Calculated properties

We ran Boltzmann equation in r2SCAN+U on KV(HPO<sub>4</sub>)(PO<sub>4</sub>) (Pc, no. 7) (remark: without scattering by spins) and found that its r2SCAN+U Boltzmann-transport phonon thermal conductivity anisotropy factor (highest/lowest direction) at room temperature is 1.93, its lattice thermal conductivity along the least conductive direction at room temperature (BTE, r2SCAN+U) is 0.77 W m-1 K-1 and its average κ<sub>lat</sub> (r2SCAN+U, 300 K) is 1.06 W m-1 K-1. We ran Boltzmann equation in r2SCAN+U on BiNiO(AsO<sub>4</sub>) (P-1, no. 2) (remark: without scattering by spins) and found that its r2SCAN+U Boltzmann-transport phonon thermal conductivity anisotropy factor (highest/lowest direction) at room temperature is 1.39, its lattice thermal conductivity along the least conductive direction at room temperature (BTE, r2SCAN+U) is 4.05 W m-1 K-1 and its average κ<sub>lat</sub> (r2SCAN+U, 300 K) is 4.90 W m-1 K-1. We ran Boltzmann equation in r2SCAN+U on double perovskite Sr2CuTeO6 (remark: without scattering by spins) and found that its r2SCAN+U Boltzmann-transport phonon thermal conductivity anisotropy factor (highest/lowest direction) at room temperature is 1.28, its lattice thermal conductivity along the least conductive direction at room temperature (BTE, r2SCAN+U) is 2.40 W m-1 K-1, its average lattice thermal conductivity at room temperature from the Boltzmann transport equation with r2SCAN+U is 2.85 W m-1 K-1 and its r2SCAN+U direction-averaged lattice thermal conductivity κ<sub>L</sub> for 20 nm grains at room temperature is 1.79 W m-1 K-1. We ran Boltzmann equation in r2SCAN+U on MoO(PO<sub>4</sub>) (Cc, no. 9) (remark: without scattering by spins) and found that its r2SCAN+U Boltzmann-transport phonon thermal conductivity anisotropy factor (highest/lowest direction) at room temperature is 2.21, its lattice thermal conductivity along the least conductive direction at room temperature (BTE, r2SCAN+U) is 3.30 W m-1 K-1 and its average κ<sub>lat</sub> (r2SCAN+U, 300 K) is 5.11 W m-1 K-1. We ran Boltzmann equation in r2SCAN+U on tetragonal perovskite PbVO<sub>3</sub> (remark: without scattering by spins) and found that its r2SCAN+U Boltzmann-transport phonon thermal conductivity anisotropy factor (highest/lowest direction) at room temperature is 1.68, its lattice thermal conductivity along the least conductive direction at room temperature (BTE, r2SCAN+U) is 7.83 W m-1 K-1 and its average κ<sub>lat</sub> (r2SCAN+U, 300 K) is 11.4 W m-1 K-1. We ran Boltzmann equation in r2SCAN+U on MnSeO<sub>3</sub> (Pnma, no. 62) (remark: without scattering by spins) and found that its r2SCAN+U Boltzmann-transport phonon thermal conductivity anisotropy factor (highest/lowest direction) at room temperature is 1.06, its lattice thermal conductivity along the least conductive direction at room temperature (BTE, r2SCAN+U) is 3.46 W m-1 K-1 and its average κ<sub>lat</sub> (r2SCAN+U, 300 K) is 3.57 W m-1 K-1. We ran Boltzmann equation in r2SCAN+U on MgNiO<sub>2</sub> (P4/mmm, no. 123) (remark: without scattering by spins) and found that its r2SCAN+U Boltzmann-transport phonon thermal conductivity anisotropy factor (highest/lowest direction) at room temperature is 1.04, its lattice thermal conductivity κ<sub>l</sub> along the lowest-conductivity direction, calculated with r²SCAN+U at room temperature is 43.1 W m-1 K-1 and its average lattice thermal conductivity at room temperature from the Boltzmann transport equation with r2SCAN+U is 44.35 W m-1 K-1. When murdochite-type Mg<sub>6</sub>MnO<sub>8</sub> is calculated with Boltzmann equation in r2SCAN+U (remark: without scattering by spins), the r2SCAN+U Boltzmann-transport phonon thermal conductivity anisotropy factor (highest/lowest direction) at room temperature is 1.00, the lattice thermal conductivity along the least conductive direction at room temperature (BTE, r2SCAN+U) is 16.91 W m-1 K-1 and the average κ<sub>lat</sub> (r2SCAN+U, 300 K) is 16.91 W m-1 K-1. We ran Boltzmann equation in r2SCAN+U on LiNbO3-type FeScO3 (R3c) (remark: without scattering by spins) and found that its r2SCAN+U Boltzmann-transport phonon thermal conductivity anisotropy factor (highest/lowest direction) at room temperature is 1.01, its lattice thermal conductivity along the least conductive direction at room temperature (BTE, r2SCAN+U) is 12.10 W m-1 K-1 and its average κ<sub>lat</sub> (r2SCAN+U, 300 K) is 12.2 W m-1 K-1. When NaV(HPO<sub>4</sub>)(PO<sub>4</sub>) (Pc, no. 7) is calculated with Boltzmann equation in r2SCAN+U (remark: without scattering by spins), the r2SCAN+U Boltzmann-transport phonon thermal conductivity anisotropy factor (highest/lowest direction) at room temperature is 2.07, the lattice thermal conductivity along the least conductive direction at room temperature (BTE, r2SCAN+U) is 1.75 W m-1 K-1 and the average κ<sub>lat</sub> (r2SCAN+U, 300 K) is 2.63 W m-1 K-1. When Ni<sub>2</sub>SiO<sub>4</sub> (Fd-3m, no. 227) is calculated with Boltzmann equation in r2SCAN+U (remark: without scattering by spins), the r2SCAN+U Boltzmann-transport phonon thermal conductivity anisotropy factor (highest/lowest direction) at room temperature is 1.00, the lattice thermal conductivity κ<sub>l</sub> along the lowest-conductivity direction, calculated with r²SCAN+U at room temperature is 28.5 W m-1 K-1 and the average lattice thermal conductivity at room temperature from the Boltzmann transport equation with r2SCAN+U is 28.49 W m-1 K-1. When ScMoO2 (C2/c) is calculated with Boltzmann equation in r2SCAN+U (remark: without scattering by spins), the r2SCAN+U Boltzmann-transport phonon thermal conductivity anisotropy factor (highest/lowest direction) at room temperature is 1.38, the lattice thermal conductivity along the least conductive direction at room temperature (BTE, r2SCAN+U) is 20.27 W m-1 K-1 and the average κ<sub>lat</sub> (r2SCAN+U, 300 K) is 23.2 W m-1 K-1.